Simulation summary

[LDA on r2SCAN+rVV10 geometries] a free-standing (111) film of 6 cation layers cut from polar orthorhombic (Pca21) Hf0.5Zr0.5O2, polar axis c, Hf and Zr in alternate planes, with 1 × (OH⁻ added on the positive face and H⁺ added on the negative face), doped with 2 Gd for Hf and 1 O vacancy per 45 Å² cell, dopants in the outermost cation layer at the polarization's negative face (remark: the same calculation in r2SCAN+rVV10 missed its lab check; includes a lasting rearrangement of the host; the doped film is only metastable with the dopants in the middle): segregation energy from the film's middle (negative if favorable) = -0.716 eV per Gd